First-principles data

Task: estimate the DFT-PBE result for SSeSn (Imma, #74) (remark: doubtful: it includes the strain energy of another functional's geometry).
Answer: energy of mixing ΔE_mix (reference states: SnS2 and SnSe2, both in space group Fd-3m) 1.092 meV per atom